Calculated properties

| Formula | Symmetry | Case | Method | Formation energy [eV] |
|---|---|---|---|---|
| Ge5 Nb1 Si3 Ti3 | P2, No. 3 | neutral Nb on the Ge site (next to 8 Ge, 2 Nb, 1 Si and 3 Ti), relative to the pure elements, supercell of 36 atoms | PBEsol | 1.55 |
| Co2 Pt1 Ti1 | P4/mmm, No. 123 | neutral Co on the Pt site, relative to the pure elements, supercell of 32 atoms | PET-OMat-S (machine-learned potential) | 1.17 |